DFT results

formula	space group	case	functional	remark	result
NbP	I41md	dilute N solute on P's site	r2SCAN meta-GGA	-	dissolution energy at saturation 1.82 eV; volume change -10.1 Å³ per solute atom
Ag2VO2(AsO4)	P-1	Va_Ag, site multiplicity 2, Wyckoff letter i, coordinates 0.11, 0.39, 0.21	r²SCAN with HSE06 band edges	further charges may be stable	E(0/−1) - E_VBM 0.85 eV; E_CBM - E(0/−1) 2.06 eV
strontium tin sulfide (SrSnS3)	Pnma	Sn_S, Wyck. 4c, x/a = 0.47, y/b = 0.25, z/c = 0.1	DD-RSH-CAM	-	E(+4/+2) - E_VBM 0.94 eV; E_CBM - E(+4/+2) 0.98 eV; E(+2/+1) - E_VBM 1.07 eV; E_CBM - E(+2/+1) 0.85 eV; E(−1/−2) - E_VBM 1.72 eV; E_CBM - E(−1/−2) 0.21 eV
Na2Ga2GeO6	C2/m	Si_Ga, in the growth environment that most promotes this defect	r²SCAN with HSE06 band edges	further charges may be stable	formation energy at the VBM for charge state +1 -2.06 eV; formation energy at the VBM for charge state -1 8.53 eV
Cd4OS3	Pmn21	N_O	r²SCAN with HSE06 band edges	-	E(0/−1) - E_VBM 0.98 eV; E_CBM - E(0/−1) 0.79 eV
MgZn7Se8	F-43m	Al on Zn's site, site 24g at 0 0.25 0.25, in the growth that favours it most	r²SCAN with HSE06 band edges	-	formation energy at the VBM for charge state +1 -1.62 eV; formation energy at the VBM for charge state 0 0.84 eV
CdZn4Se4S	Imm2	interstitial H, in the growth that favours it most	r²SCAN with HSE06 band edges	-	E_form (EF at midgap) 1.73 eV
yttrium scandium indium oxide (YSc2InO)	P4/mmm	(0 0 1) slab, Sc2O-terminated, with YIn beneath	r2SCAN meta-GGA	-	WF 3.13 eV